Simulation summary

Experiment gives unstrained FeO (wüstite, NaCl type, Fm-3m) a density of 5.7 g/cm³ (iron-deficient Fe1-xO). Calculations on FeO (space group Fm-3m) (+0.5% biaxial strain in the (001) plane) with GGA-PBEsol yield a density of 6.191 g/cm³, a mean distance to the nearest neighbour of 2.114 Å, a shortest distance from O to its first shell of neighbours of 2.114 Å, a longest distance from O to its first shell of neighbours of 2.135 Å and a strain normal to the (001) plane of -0.505 %.